Simulation summary

Crystal	Symmetry	System	Functional	Remark	Result	experiment
Mg2AsH	R-3m, rhombohedral	-	HSE	-	calculated bandgap energy 2.52 eV	-
KBeAs	P-6m2	-	PET-MAD-S 1.6+D3(BJ) (machine-learned potential)	without LO-TO splitting	maximum zone-center phonon frequency (no LO-TO splitting) 549 cm^-1	-
ZrN	R3m, rhombohedral	-	r²SCAN	-	density ρ 7.112 g/cc; nearest-neighbor distance averaged over all atoms 2.268 Å; lattice parameter along the a axis 3.199 Å; cell parameter along the c axis 16.64 Å; mean distance d_avg of the 6 nearest atoms from the Zr site 2.311 Å	ZrN (B1, Fm-3m): density 7.3 g/cm³ (X-ray)
Na3InP2	Ibam, orthorhombic	-2% biaxial strain in the (001) plane	PET-OMat-S (machine-learned potential)	-	E(ε) − E(0) 2.691 meV/atom; average in-plane stress (σxx + σyy)/2 (tensile > 0) -0.829 GPa	-
Lu2BiSbO6	R3, rhombohedral	+1% biaxial strain in the (0001) plane, other dimensions held	GGA-PBEsol	-	nearest-neighbor distance averaged over all atoms 2.109 Å; shortest Sb–X distance (X in the first shell) 2.051 Å; maximum first-shell Sb–neighbour separation r_max 2.051 Å	-
AuIrO2	P63/mmc	-	N12	-	electron effective mass m* 0.61 m0	-
LaYAuZn	F-43m	-	GGA-PBEsol	-	compression modulus 71 GPa	-
Ti3MoAl2	P-3m1, trigonal	-	RPA@r2SCAN	-	E_f -0.38 eV atom⁻¹	-
Y3NiAl4	Im-3m	-	r²SCAN	-	electronic density of states near the Fermi level (within about 0.4 eV) 0.737 states/eV per atom	-
In3Ga2As2Bi3	R3m, rhombohedral	on the lattice of In3Ga2As2Sb3	TASK	-	calculated bandgap energy 0.00 eV	-
Zn2SiO4	I-42m, tetragonal	-0.5% uniaxial strain along [001]	r²SCAN	-	lattice parameter along the a axis 4.746 Å; cell parameter along the c axis 7.662 Å; density ρ 4.289 g/cc; nearest-neighbor distance averaged over all atoms 1.730 Å; shortest Zn–X distance (X in the first shell) 1.974 Å; maximum first-shell Zn–neighbour separation r_max 1.974 Å	unstrained Zn2SiO4 (willemite, R-3): density 4 g/cm³ (specific gravity of mineral)
Cu3VO3Te	R3m	-	TPSSh	-	calculated bandgap energy 2.14 eV	-
NbW3S2Se6	P3m1	-	r2SCAN+D3(BJ)+SOC	-	electronic density of states near the Fermi level (within about 0.4 eV) 0.212 states/eV per atom	-
MgAl2Te4	R-3m, rhombohedral	-	rev-vdW-DF2	without LO-TO splitting	maximum zone-center phonon frequency (no LO-TO splitting) 390 cm^-1	-
Co2RuSi2	I4/mmm, tetragonal	+2% biaxial strain in the (001) plane, other dimensions held	GGA-PBEsol	-	electronic density of states near the Fermi level (within about 0.2 eV) 1.140 states/eV per atom; spin polarization near EF -31.45 %; maximum local spin moment 0.536 Bohr magnetons; E(ε) − E(0) 10.58 meV/atom; average in-plane stress (σxx + σyy)/2 (tensile > 0) 7.606 GPa	-
HfSnS4	P-3m1, trigonal	-	rev-vdW-DF2	-	E_f -1.12 eV atom⁻¹	-
In5Ga3Sb8	R3m, rhombohedral	-	PET-OMAD-S (machine-learned potential)	-	E_f -0.08 eV atom⁻¹	-
Ba2CaS3	P-3m1, trigonal	-	MACE-MPA-0+D3(BJ) (machine-learned potential)	-	atomic volume 29.1 Å³ per atom	-
VZn2Ga	C2/m	-	r2SCAN+SOC	-	atomic volume 13.7 Å³ per atom	-
ZrS	P-62m	-	HSE	-	E_f -1.55 eV atom⁻¹	-
A15 Mo3Ge	-	-	rSCAN	doubtful: it includes the strain energy of another functional's geometry	E_f -0.18 eV atom⁻¹	formation enthalpy -21 kJ/mol
CdCN2	R-3m, rhombohedral	+4.5% shear strain between [0001] and [11-20]	PET-OMat-S (machine-learned potential)	-	E(ε) − E(0) 1.502 meV/atom; shear stress σs 0.736 GPa	-
AgHf2Ti	P4/mmm	-	HSE	-	atomic volume 19.8 Å³ per atom	-
ZrPt2In	Pmmm, orthorhombic	-	r²SCAN	-	E_f -0.86 eV atom⁻¹	-
ZrTiSi2O8	Immm, orthorhombic	-	HSE	-	calculated bandgap energy 2.89 eV	-
Rb2SrMgSb2	P-4m2, tetragonal	-	GGA-PBEsol	-	Hill-averaged shear modulus GH 10.38 GPa; aggregate Young's modulus Y (VRH) 26.50 GPa; c11 37.35 GPa; c12 11.04 GPa; c13 12.40 GPa	-
AlGaP2O8	Cm, monoclinic	-	r²SCAN	doubtful: two programs disagree under PBEsol	atomic volume 10.9 Å³ per atom	-
AlP	P4_2/mnm, tetragonal	+1% biaxial strain in the (100) plane	BEEF-vdW	-	atomic volume 22.0 Å³ per atom	-
BaSe3	P-42_1m, tetragonal	+3.6% uniaxial strain along [100]	r²SCAN	without LO-TO splitting	maximum zone-center phonon frequency (no LO-TO splitting) 253 cm^-1	-
herzenbergite (SnS)	-	+2% biaxial strain in the (100) plane	r²SCAN	-	maximum first-shell Sn–neighbour separation r_max 2.656 Å; lattice strain Δd/d0 of the (100) planes -1.463 %	-
Ca2OBrI	C2/m, monoclinic	-	GGA-PBEsol	-	static k value 7.8	-
Ca2LuS3	P-3m1	-	GGA-PBEsol	-	electronic density of states near the Fermi level (within about 0.2 eV) 0.205 states/eV per atom; Hill-averaged shear modulus GH 51.21 GPa; aggregate Young's modulus Y (VRH) 125.4 GPa; c11 140.7 GPa; c12 35.74 GPa; c13 50.18 GPa	-